Simulation summary

Compound & Case & Functional & Remark & Result \\
\hline
Cu(111) (clean surface) & reaction [C9H16N2]* + Ru(tmm)(CO)3 → [C9H16N2]Ru(tmm)(CO)2* + CO (Ru(tmm)(CO)3 = tricarbonyl(trimethylenemethane)ruthenium) at a full inhibitor layer of 1,3-diisopropylimidazol-2-ylidene (bound by IiPr → IiPr*; 1.3 per nm²), lateral cell area 1.48 nm², under 10 Pa of gas & transition-state theory on rev-vdW-DF2//r2SCAN+rVV10 & not checked against measurements; from a constrained structure, not a true saddle; with estimated vibrations & lg(k/s⁻¹) for the reaction starting from the adsorbed state, 250 °C -24.8 \\
amorphous HfO2 with 6.7 OH per nm² & (cyclopentadienyl)tris(dimethylamido)hafnium adsorbed on a full inhibitor layer of 1-octanethiol (bound by OctSH + OH* → C8H17S* + H2O; 4.2 per nm²), 1.19 nm² cell & rev-vdW-DF2//r2SCAN+rVV10 & not checked against measurements; one patch of a glass that a learned potential made & adsorption energy for molecular (undissociated) adsorption, negative if favorable -0.64 eV \\
a-SiO₂ with a surface OH coverage of 4.1 per nm² & reaction O-[C3H9Si]* + GaMe3 → O-GaMe2* + [C3H9Si]Me (GaMe3 = trimethylgallium) at a full inhibitor layer of (dimethylamino)trimethylsilane (bound by SiMe3(NMe2) + H* → SiC3H9* + C2H7N; 2.8 per nm²), 1.45 nm² supercell & optB88-vdW//r2SCAN+rVV10 & not checked against measurements; one patch of a glass that a learned potential made; the slab has a lower form & E_TS − E(separated reactants) 1.58 eV; ΔE‡ (from the adsorbed state) 2.26 eV; ΔE_rxn (separated reactants → adsorbed products) -0.17 eV; overall reaction energy, separated reactants to separated products 0.38 eV \\
TiN(100) (clean surface) & reaction [C6H6N]* + Ru(acac)2(CO)2 → [C6H6N]Ru(acac)2(CO)* + CO (Ru(acac)2(CO)2 = bis(acetylacetonato)dicarbonylruthenium) at a full inhibitor layer of aniline (bound by aniline → C6H6N* + ½ H2; 4.5 per nm²), 1.78 nm² supercell & rev-vdW-DF2//r2SCAN+rVV10 & not checked against measurements; from a constrained structure, not a true saddle & E_TS − E(separated reactants) 5.87 eV; ΔE‡ (from the adsorbed state) 6.40 eV \\
Ru(0001) (clean surface) & reaction RuO4 → RuO3* + O* at a full inhibitor layer of acetic acid (bound by AcOH → C2H3O2* + ½ H2; 7.6 per nm²), lateral cell area 1.57 nm², under 10 Pa of gas & transition-state theory on rev-vdW-DF2//r2SCAN+rVV10 & not checked against measurements; each molecule is taken to wait as the bound ion; from a constrained structure, not a true saddle; the adsorbed precursor is ionized, so this holds only at about one per cell; the inhibitors move aside, over an unknown barrier; the top may be a constrained point on the way into the layer; with estimated vibrations & lg(k/s⁻¹) for the reaction starting from the adsorbed state, 250 °C -2.7 \\
bare W(110) & MoOF4 adsorbed on a full inhibitor layer of butanethiol (bound by BuSH → C4H9S* + ½ H2; 6.1 per nm²), 1.48 nm² cell, gas at 10 Pa & transition-state theory on r2SCAN+rVV10 & not checked against measurements; the adsorbed precursor is ionized, so this holds only at about one per cell; with estimated vibrations & log10 of the fractional coverage of physisorbed or chemisorbed intact molecules in equilibrium with the gas at 400 °C, not counting reactions -3.3 \\